{"formula": "amorphous 5:1:3 indium-gallium-zinc oxide", "case": "H atom (of a hydroxyl; nearest O at 0.983 and 1.89 Å; its O has Zn at 2.09 Å (which has 4 O), Zn at 2.10 Å (4 O), In at 2.21 Å (5 O)) at an O vacancy holding two H (charge +2; as one H on metal and a hydroxyl; the missing O was bonded to 3 In and 1 Ga; nearest metals Ga at 1.8 Å, In at 2.3 Å, In at 2.3 Å, In at 2.3 Å and In at 3.5 Å)", "xc": "r2SCAN meta-GGA", "remark": "such values missed their lab check, which had only other elements; a learned potential made the glass", "quadrupolar coupling C_Q(²H) [MHz]": 0.241, "electric-field-gradient (EFG) asymmetry η": 0.04}
{"formula": "Si(110) with one H on every top Si atom after H→Br exchange of 2.4 per nm²", "case": "1.25 nm² cell", "xc": "r²SCAN+rVV10", "mean Bader charge before modification of surface Si bonded to 1 Br of the added atoms [e]": 0.67, "mean net atomic charge (Bader) after modification, surface Si with 1 added Br neighbors [e]": 0.43, "initial mean bond distance to back-bonded Si neighbors, intact bonds, for surface Si that takes up 1 added Br [angstrom]": 2.346, "mean d(Si–Si) of intact back bonds, post-modification, surface Si with 1 added Br [angstrom]": 2.345}
{"formula": "the reaction CH3N(C)CH2CN(CH)CH3* → CH3N(C)CH2CNCH3* + CH* on Ni(111)", "xc": "rev-vdW-DF2", "remark": "not checked against measurements", "surface reaction energy ΔE, each adsorbate in its own cell [eV]": -0.81}
{"formula": "gas-phase reaction [Cu(iPr-amd)]2 → 2 Cu(iPr-amd)", "case": "iPr-amd: N,N'-diisopropylacetamidinato", "xc": "PBE0-D3(BJ)", "remark": "not checked against measurements; the functionals disagree widely", "298 K dissociation enthalpy [kJ/mol]": 409.6, "reaction entropy at a temperature of 298 K and a pressure of 1 bar [J/(mol K)]": 248}
{"formula": "removal of one neutral NH2 fragment from the free IrF2(NH2)⁻ ion to leave IrF2⁻", "xc": "ωB97M-V//ωB97X-D3(BJ)", "remark": "not checked against measurements", "dissociation energy D_0 [eV]": 2.07}
{"formula": "free-standing (100)-cut membrane of rutile-structured TiO2 (P42/mnm) comprising 6 cationic layers", "case": "2×2 cell, with 3 NH3 taken up on each face per 54 Å² cell", "xc": "r²SCAN+rVV10", "remark": "not checked against measurements; sensitive to the arrangement of H; the k-mesh can miss a band edge", "depth of the bulk conduction band minimum below the mean vacuum level of the two faces [eV]": 2.63}
{"formula": "AbA-BcB-AbA-CaC-AcA-stacked 5-layer WSe2", "case": "sites lettered from the bottom, anions in capitals", "xc": "DFT-LDA", "remark": "not checked against measurements", "interlayer gap d between layers 1 and 2 from the bottom, measured between facing atomic planes [angstrom]": 3.079, "interlayer gap d between layers 2 and 3 from the bottom, measured between facing atomic planes [angstrom]": 3.086, "interlayer gap d between layers 3 and 4 from the bottom, measured between facing atomic planes [angstrom]": 3.089, "interlayer gap d between layers 4 and 5 from the bottom, measured between facing atomic planes [angstrom]": 3.065}
{"formula": "Si–O hydrolysis (cluster: SiF3-OSi(OH)F2, model for: SiO2, reagent and solvent: water)", "case": "3 further explicit waters, in pure water, associative path", "xc": "ωB97M-V/SMD//B3LYP-D4", "remark": "this method missed its lab check; no saddle was found, so a constrained structure stands in for it; in ωB97M-V/SMD it lies below a neighboring minimum, so is no barrier from that side", "activation free energy from the separated reactants to the first transition state (Si–O bond formation) at 25 °C [kJ/mol]": 12.2}